PBE+D3(BJ) predicts that MoSSe [P-6m2] has a volumetric mass density of 6.223 g/cc and an average nearest-neighbor distance of 2.463 angstrom. GGA-PBEsol gives Ni2GeSi [#11] (pressure: 2.5 GPa) a density of states N(E) averaged over approximately EF ± 0.2 eV of 0.282 states/eV per atom. r2SCAN meta-GGA predicts that GaBN2 [#156] (under biaxial strain of +1.6% in the (0001) plane) has an a of 2.932 angstrom, a cell length c of 14.30 angstrom, a volumetric mass density of 5.079 g/cc, an average nearest-neighbor distance of 1.676 angstrom, a smallest first-neighbour distance of boron of 1.501 angstrom and a largest B–ligand distance in the first coordination shell of 1.530 angstrom. GGA-PBEsol predicts that ScTaO4 [Pc] (at 12 GPa) has an a of 4.867 angstrom, a b-axis lattice constant of 5.059 angstrom, a cell length c of 4.947 angstrom, a volumetric mass density of 7.980 g/cc, an average nearest-neighbor distance of 1.979 angstrom and a smallest first-neighbour distance of scandium of 2.010 angstrom. PET-OMat-S (machine-learned potential) predicts that pyrite PtP2 ((001) in-plane biaxial strain of +3%, no out-of-plane cell relaxation) has an E_strain of 34.72 meV atom⁻¹ and a mean biaxial stress (tension positive) of 10.95 GPa. GGA-PBE gives ZrTiSi2 [#31] (under biaxial strain of -3% in the (001) plane) an a of 3.616 angstrom, a b-axis lattice constant of 6.568 angstrom, a cell length c of 5.268 angstrom, a volumetric mass density of 5.183 g/cc, an average nearest-neighbor distance of 2.499 angstrom and a smallest first-neighbour distance of silicon of 2.400 angstrom. HSE06 hybrid DFT gives a 2D sheet of V2FeO6 a largest local spin magnetic moment μ_spin of 1.124 μ_B. MACE-MPA-0 (machine-learned potential) gives Cu4SiP10 [#160] an elastic tensor component C44 of 29.52 GPa, a Hill-averaged Poisson ratio of 0.298, a vL (polycrystal) of 5.630 km/s, a polycrystalline transverse sound velocity of 3.020 km/s and a Debye temperature (elastic) of 391.9 K. GGA-PBEsol gives InGaPSb [#25] (under biaxial strain of +2.4% in the (100) plane) an a of 4.120 angstrom, a b-axis lattice constant of 4.355 angstrom, a cell length c of 6.176 angstrom, a volumetric mass density of 5.054 g/cc, an average nearest-neighbor distance of 2.543 angstrom and a smallest first-neighbour distance of antimony of 2.661 angstrom. GGA-PBE predicts that Ge2SbNbO6 [#38] has a me* of 0.45 mₑ. PBE0 predicts that cubic K3Bi [Fm-3m] (+2% uniaxial strain along [110], other dimensions held) has a theoretical Eg of 1.29 eV. PBE0@PBE predicts that BaPb2S3 [#164] has a theoretical Eg of 2.34 eV. PBE+D3(BJ) gives HfZrS4 [P2/m] (+4.5% shear strain between [010] and [100]) an E_strain of 1.721 meV atom⁻¹ and a τ of 0.556 GPa. r2SCAN meta-GGA gives RuNiSi4 [#166] (pressure: 12 GPa) a density of states N(E) averaged over approximately EF ± 0.2 eV of 0.277 states/eV per atom. GGA-PBE gives InGaSeTe [#46] (under biaxial strain of +1.5% in the (001) plane) a mean atomic volume of 29.7 Å3/atom. PET-OMat-S (machine-learned potential) gives WTa3O8 [#65] (under biaxial strain of +1% in the (001) plane) a mean atomic volume of 12.4 Å3/atom.